First-principles data

Calculations on W2Ir3Zn (P4/mmm) with HSE06 (remark: doubtful) yield a D(E) averaged from about 0.4 eV below to about 0.4 eV above E_F of 0.332 states/eV per atom.
With vdW-DF-C09, we obtain for substitutional Pt on the Cu site in dicalcium cuprate (#71) (x_Pt = 11.1%) a D(E) averaged from about 0.4 eV below to about 0.4 eV above E_F of 0.116 states/eV per atom.
With PBEsol, we obtain for La8S3Sb5 (#166) a cell volume per atom of 30.1 Å^3/atom.
With OFR2, we obtain for MoNi4 (#87) (remark: doubtful: it includes the strain energy of another functional's geometry) a formation enthalpy of -0.09 eV atom⁻¹.
Calculations on substitutional vanadium on the Hf site (next to 2 S and 4 Se) in a sheet of ordered Hf0.4Zr0.6S1.4Se0.6 (1/4 substitution) with PBEsol (remark: doubtful: the cell isn't fully relaxed) yield a total spin magnetic moment of the cell of 1 Bohr magnetons and a largest local magnetic moment (spin contribution) of 0.964 Bohr magnetons.
With HSE06, we obtain for a neutral H-site vacancy (site 2 of 3) in MnC6N6H8O2 (#12) (46-atom supercell, referenced to the pure elements) (remark: doubtful: it includes the strain energy of another functional's geometry) a formation energy E_f of 1.81 eV.
Calculations on a neutral Al antisite on the La site in Al3Ge2La (#194) (48-atom supercell, referenced to the pure elements) with PET-OMat-S (machine-learned potential) yield a formation energy E_f of 3.76 eV.
Calculations on Bi substituting for Se (site 2 of 2) in InSbSe (Cm) (1 in 12) with r2SCAN+D3(BJ) yield an a of 16.22 Å, a lattice constant b of 4.102 Å, a cell parameter along the c axis of 6.873 Å, an average distance from the dopant site to its 3 nearest neighbors of 2.901 Å and a relative change in mean atomic volume of 1.265 %.
With LDA, we obtain for substitutional Ag on the Ti site in CoSiTi (#189) (1/9 substitution) (remark: doubtful: the average over energy may be far from the value at the Fermi level itself, and can even change the other way) a D(E) averaged from about 0.4 eV below to about 0.4 eV above E_F of 0.745 states/eV per atom.
With r²SCAN, we obtain for substitutional P on the Se site (site 1 of 4) in CdS2Se4Zn5 (#156) (1/12 substitution) a substitutional energy of 2.14 eV.
With r²SCAN, we obtain for neutral interstitial O in F6KNaTi (#149) (supercell of 27 atoms) a maximum host-atom displacement of 1.117 Å.
Calculations on N substituting for O in LuSb2O4Cl (P4/mmm) (1 in 16) with r²SCAN (remark: doubtful: the moment doesn't fit the electron count, so bands are partly filled on this k-mesh) yield a total spin magnetic moment of the cell of 0.691 Bohr magnetons and a largest local magnetic moment (spin contribution) of 0.152 Bohr magnetons.